First-principles data

RPBE + harmonic transition-state theory on rescaled rev-vdW-DF2 geometries and vibrations gives N penetration into W(110) (N areal density 1.8 nm⁻², from the energetically preferred site in the top 2.15 Å to that 2.15–4.3 Å below the surface) a log10 of the rate constant in s⁻¹ (200 °C) of -4.7, a log10 of the rate constant in s⁻¹ (300 °C) of -1.6 and a log10 of the rate constant in s⁻¹ (400 °C) of 0.5.
DD-PBE0 on HSE06 geometries gives N on O's site next to a vacancy of O in Si2N2O (space group Cmc21) (charge 0, spin 1/2, about Cs symmetry) a net spin on all the N atoms of 0.99 electrons, a net spin on all the O atoms of 0.01 electrons and a net spin on all the Si atoms of 0.01 electrons.
r²SCAN predicts that an In atom (neighbours O at 2.18, 2.19, 2.20, 2.21, 2.24 and 2.27 Å; nearest metal Ga at 2.98 Å; 5.17 Å from the defect) at an O vacancy (charge +1; the missing O was bonded to 1 In and 2 Ga; nearest metals Ga at 1.8 Å, Ga at 2.3 Å, In at 3.3 Å, In at 3.3 Å and Ga at 3.5 Å) in non-crystalline In–Ga–Zn oxide with [In]:[Ga]:[Zn] = 1:2:1 (remark: not checked against measurements; a learned potential made the glass; this method's Ga and In couplings were 30 to 70% too small in two measured radicals; the isotropic part lacks core polarization; this form is never the stable one in HSE06) has an isotropic ¹¹⁵In hyperfine coupling of 51.8 MHz, a principal ¹¹⁵In hyperfine value (smallest in size) of 50.9 MHz, a principal ¹¹⁵In hyperfine value (middle in size) of 51.1 MHz and a principal ¹¹⁵In hyperfine value (largest in size) of 53.3 MHz.
transition-state theory on r²SCAN+rVV10 gives the reaction Al(CH3)2* → AlCH3* + CH3* (decomposition of an adsorbed fragment; the group's CH3 moves to a surface Si atom that is three or more bonds from its site, and its Al atom bonds to a surface Si atom that is two bonds from its site) at the two atoms of one dimer (Si-Al(CH3)2 and Si-CH3) on Si(001)-(2×1), bare except at the reaction site (2.36 nm² supercell) (remark: this method missed its lab check on barriers; a state with two lone dangling bonds may have a lower, spin-polarized form; the surface rearranged as it relaxed) a log10 of the rate constant of crossing the barrier in s⁻¹ (from the start of the path, 400 °C) of 9.6, a log10 of the rate constant of crossing the barrier in s⁻¹ (from the start of the path, 600 °C) of 10.3, a log10 of the rate constant of crossing the barrier in s⁻¹ (from the start of the path, 800 °C) of 10.7 and a log10 of the rate constant of crossing the barrier in s⁻¹ (from the start of the path, 1000 °C) of 11.0.
DD-r²SCAN gives a vacancy of O in monoclinic HfO2 (space group P21/c) (on the O site with 4 Hf neighbours at a mean 2.20 Å, net spin 0 μB at charge 0 and 1 μB at charge -1) (remark: such values missed their lab check) a relaxation energy (charge 0, from the geometry of charge -1) of 0.84 eV, a Huang Rhys factor (charge 0, from the geometry of charge -1) of 23, an effective phonon energy (charge 0, along the 0/-1 configuration coordinate) of 29 meV, a relaxation energy (charge -1, from the geometry of charge 0) of 0.75 eV, a Huang Rhys factor (charge -1, from the geometry of charge 0) of 20 and an effective phonon energy (charge -1, along the 0/-1 configuration coordinate) of 28 meV.
r²SCAN on HSE06 geometries predicts that interstitial B in 4H-SiC (space group P63mc) (4H polytype, charge +2, spin 1/2, about C3v symmetry, nucleus: C with 4 Si at 1.88 to 1.90 Å, 4.22 Å from the atom with the most spin, mean of 3 alike) (remark: in a test radical the isotropic part was over 25% off the all-electron value) has an isotropic ¹³C hyperfine coupling a of 26.3 MHz and an axial ¹³C hyperfine coupling b (A∥ = a + 2b) of 2.46 MHz.
r²SCAN on r²SCAN+rVV10 geometries predicts that a surface Zn atom (bonded to 3 O, and to Cl of the adsorbate; level with the adsorbate-free surface's top heavy atom; one of 3 alike) beside the adsorbed product of the step MoO2Cl* → MoO2* + Cl* (earlier: MoO2Cl2 dissociates at its bond to Cl) on clean wz-ZnO(10-10) surface (adsorbed at a surface density of 0.75 × 10¹⁴ per cm²) (remark: the product may have lower forms) has a Bader charge of Zn (ground state) of 1.27 e, a Bader charge of Zn (with the core hole, counting its charge) of 1.83 e and a range of the initial-state Zn 2p3/2 shifts over the like atoms (highest less lowest) of 0.27 eV.
RPBE//rev-vdW-DF2 gives the dissociation of adsorbed CH2NC into adsorbed CHNC and H on Ru(0001) (remark: not checked against measurements) a reaction energy (each species adsorbed separately) of 0.12 eV.
ωB97M-V//r²SCAN+rVV10 gives the reaction N-H* + SiMe3(NEt2) → N-SiMe3* + HNEt2 (first ligand exchange) on β-Si3N4(0001) with 6.0 NH2 and 6.0 NH per nm² (1.50 nm² cell) (remark: not checked against measurements) an adsorption energy before reaction (negative if bound) of -0.68 eV and a reaction energy (from the separated reactants to the separated products) of -0.44 eV.
binary-encounter-Bethe (BEB) theory on Hartree-Fock orbitals with an ωB97M-V threshold gives gaseous SeMeBr (name: bromo(methyl)selenium) (remark: not checked against measurements) a total electron-impact ionization cross section at 10 eV of 0.327 Å², a total electron-impact ionization cross section at 12 eV of 0.950 Å², a total electron-impact ionization cross section at 15 eV of 2.58 Å², a total electron-impact ionization cross section at 20 eV of 5.27 Å², a total electron-impact ionization cross section at 30 eV of 8.62 Å² and a total electron-impact ionization cross section at 50 eV of 11.0 Å².
r²SCAN gives O_Sb at the (111) CTB in GaSb (space group No. 216) (rotation-type twin, total supercell charge +1) a Bader charge of O (on the site nearest the fault plane) of -1.28 e, a distance from O to its nearest atom (on the site nearest the fault plane) of 2.011 Å, a Bader charge of O (far from the fault) of -1.28 e and a distance from O to its nearest atom (far from the fault) of 2.015 Å.
optB88-vdW//r²SCAN+rVV10 gives MoO2Cl2 adsorbed on a full inhibitor layer of bis(dimethylamino)dimethylsilane (bound by SiMe2(NMe2)2 + H* → SiC4H12N* + C2H7N; 2.1 per nm²) on a-SiO2 with an OH site density of 4.1 sites/nm² (surface cell area 1.45 nm²) (remark: not checked against measurements; one patch of a glass that a learned potential made; the slab has a lower form) a molecular adsorption energy (negative if bound) of -0.88 eV.
LC-ωPBE-D3(BJ)/SMD//B3LYP-D4 predicts that the aqueous cleavage of the Sn-O bond of Sn(CH3)(OH)2-OSn(OH)2CH3 (a cluster model of a tin-oxo resist) by acetic acid (extra explicit waters: 3, etchant: 1 M, path: new group binds to the metal first) (remark: this method missed its lab check; includes the metal's uptake of water; the metal may hold too few waters; forms with a further bridge, which can be much lower, were left out) has a Gibbs energy of the reactant complex relative to the separated reactants (25 °C) of -6.3 kJ/mol, a Gibbs energy of the intermediate relative to the separated reactants (with the bond whole and a new group other than water on the metal, 25 °C) of -26.0 kJ/mol and a Gibbs energy of the product complex relative to the separated reactants (25 °C) of -16.4 kJ/mol.
r²SCAN+rVV10//rev-vdW-DF2 gives the reaction MoOBr3* → MoBr3* + O* on Mo(111) (remark: this method puts whole depositions too far uphill) a reaction energy (each species adsorbed separately) of -1.81 eV.
PBE0-D3(BJ)//ωB97X-D3(BJ) gives the gas-phase DEA reaction MoHCl2 + e⁻ → MoHCl⁻ + Cl (remark: not checked against measurements) a thermochemical threshold energy at 0 K of 2.14 eV.
detailed balance with unit sticking on optB88-vdW//rev-vdW-DF2 gives surface-bound Si3H8 on silicon-terminated Mo3Si(110) (remark: the same calculation in rev-vdW-DF2 missed its lab check on binding energies) a log10 of the desorption rate constant in s⁻¹ (200 °C) of -1.4, a log10 of the desorption rate constant in s⁻¹ (300 °C) of 2.2 and a log10 of the desorption rate constant in s⁻¹ (400 °C) of 4.7.
RPBE//rev-vdW-DF2 gives dissociation of adsorbed CH2NH2 into CHNH2* and H* on Al-terminated RuAl(100) an activation barrier from the adsorbed reactant of 1.63 eV.
DD-RSH-CAM predicts that interstitial nitrogen in Y3Al5O12 garnet (remark: a lower state may be missing; the host's gap may be too wide; this method missed its lab check) has a transition level above valence band (+3/+2) of 2.84 eV, a transition level below conduction band (+3/+2) of 5.25 eV, a transition level above valence band (0/-1) of 4.70 eV, a transition level below conduction band (0/-1) of 3.39 eV, a transition level above valence band (-1/-3) of 5.95 eV and a transition level below conduction band (-1/-3) of 2.14 eV.
PBE0-D3(BJ)//ωB97X-D3(BJ) gives gaseous Ti(NEtMe)3 (name: tris(ethylmethylamido)titanium) (remark: not checked against measurements) a vertical ionization energy of 5.79 eV, an adiabatic ionization energy (the cation is rearranged) of 5.21 eV, an adiabatic electron affinity of 0.20 eV and an anion vertical detachment energy of 0.56 eV.
r²SCAN+rVV10 predicts that polar orthorhombic (Pca21) HfO2 with Ce on 6.25% of the cation sites, with the dopants filling adjacent cation planes in turn, normal to the polar phase's c axis (stress-free, Hf30Ce2O64 cell, lowest unconstrained path found for polarization reversal in 32 formula units) has a volume per cation site (at the transition state) of 33.40 Å³ and a calculated band gap (at the transition state) of 2.39 eV.
RPBE//rev-vdW-DF2 gives the decomposition of *Al(C2H5)3 to *Al(C2H5)2 and *C2H5 over Al-terminated θ-CuAl2(001) already covered by 21.9 Cu adatoms per nm² (supercell area of 1.46 nm²) (remark: the layer has a lower arrangement that the search missed; the surface itself rearranges; counts from the reactant's rearranged layer; the layer is metastable) an energy of the transition state relative to the gas-phase reactant of 0.06 eV and an energy of the transition state less that on the clean surface, both relative to the gas of -0.19 eV.
r²SCAN+rVV10 gives wurtzite GaN with Be on 12.5% of the cation sites and Si on 12.5% of the cation sites (stress-free, one quasi-random Ga36Be6Si6N48 cell) a volume per cation site of 21.11 Å³, a c/a ratio of 1.629 and a mean internal parameter u of 0.3775.
HSE predicts that wurtzite Al0.83Sc0.17N doped with 4.17% Lu on the cation sites (relaxed lattice parameters and positions (zero stress), one Al38Sc8Lu2N48 SQS, no configurational averaging) (remark: this method missed its lab check) has a calculated band gap (counting any defect levels) of 5.06 eV.
harmonic transition-state theory on r²SCAN+rVV10//rev-vdW-DF2 gives the reaction Ta((CH3)3CN)(NH3)* → Ta((CH3)3CN)(NH2)* + H* on N-terminated ε-TaN(10-11) (remark: the same calculation in rev-vdW-DF2 missed its lab check on barriers) a log10 of the forward rate constant in s⁻¹ (200 °C) of 7.3, a log10 of the forward rate constant in s⁻¹ (300 °C) of 8.3, a log10 of the forward rate constant in s⁻¹ (400 °C) of 8.9 and a log10 of the backward rate constant in s⁻¹ (300 °C, per site at unit coverages) of -7.3.